Hf2InO [R3m, rhombohedral] by r2SCAN meta-GGA → resistivity–mean free path product in the basal plane 16.13 10⁻¹⁶ Ω m², bulk resistivity × MFP, c direction 18.34 10⁻¹⁶ Ω m²
MgSnBr6 [R-3, rhombohedral], under biaxial strain of +1.5% in the (0001) plane by HSE06 hybrid DFT → computed direct band gap 2.254 eV, total energy per atom referenced to zero strain 1.193 meV per atom, mean in-plane normal stress in the tension-positive convention 0.442 GPa
Ti2Se [P6_3/mmc, hexagonal], under biaxial strain of -1.2% in the (0001) plane by SevenNet-l3i5 (machine-learned potential) (remark: without LO-TO splitting) → highest Γ-point phonon frequency 330 1/cm
In5P2AsSb2 [R3m, rhombohedral] by PET-MAD-S 1.6 (machine-learned potential) → mean atomic volume 29.7 Å³/atom
Sr2Ir2SnSi [P4mm] by HSE06 hybrid DFT (remark: doubtful: it relaxed to a cell whose proportions differ from the given one's by over 8%) → electronic DOS in a window of about ±0.4 eV centered on the Fermi energy 0.435 states/eV per atom, maximum zone-centre phonon frequency ω_max of the modelled cell 377.5 1/cm
ScGaTe3 [Cmc2_1, orthorhombic] by optB88-vdW → computed band gap E_g 0.23 eV
Ga4AlP4Sb [Imm2, orthorhombic] by PET-MAD-S 1.6 (machine-learned potential) → mean atomic volume 21.8 Å³/atom
Nb3TiC2N2 [Pmm2] by DFT (PBEsol) → electronic DOS in a window of about ±0.2 eV centered on the Fermi energy 0.356 states/eV per atom, polycrystalline shear modulus in the Voigt-Reuss-Hill approximation 191.9 GPa, VRH-averaged elastic modulus E 477.0 GPa, Poisson's ratio (Voigt–Reuss–Hill average) 0.243, v_L (polycrystal) 8.693 km/s, polycrystalline shear wave velocity 5.068 km/s
CdZn3Se4 [P-4m2], +1.5% biaxial strain in the (110) plane by MS-PBEl → total energy per atom referenced to zero strain 3.624 meV per atom, mean in-plane normal stress in the tension-positive convention 1.324 GPa
NaDyS2 [R-3m, rhombohedral] by MACE-MPA-0 (machine-learned potential) (remark: without LO-TO splitting) → highest Γ-point phonon frequency 262 1/cm
HfTi3 [Cmcm, orthorhombic] by HSE12s → electronic DOS in a window of about ±0.2 eV centered on the Fermi energy 0.614 states/eV per atom
MnNiO2 [Cmmm, orthorhombic], pressurized to 8 GPa by MN15-L (remark: doubtful) → electronic DOS in a window of about ±0.2 eV centered on the Fermi energy 0.390 states/eV per atom, spin polarisation in the vicinity of the Fermi level 100 %, highest spin magnetic moment among all atomic sites 4.563 Bohr magnetons
Ir2As2TeSe [P2_1, monoclinic] by DFT-LDA (remark: doubtful: it includes the strain energy of another functional's geometry) → enthalpy of mixing ΔH_mix from the P213 end members IrAsTe and IrAsSe 27.53 meV per atom
Zr2Ti2Ru [R-3m, rhombohedral] by MACE-MPA-0 (machine-learned potential) → lowest zone-centre optic mode frequency (negative when imaginary) 121.9 1/cm
SrAg2SiSSe3 [P1] by AM05 → electron effective mass 0.21 m_e
Ti2Rh2Co3Ni [Fmmm, orthorhombic], +2.4% strain along [001], no Poisson relaxation by DFT (PBEsol) → electronic DOS in a window of about ±0.2 eV centered on the Fermi energy 1.183 states/eV per atom, total energy per atom referenced to zero strain 7.487 meV per atom, uniaxial stress σ (positive in tension) 7.899 GPa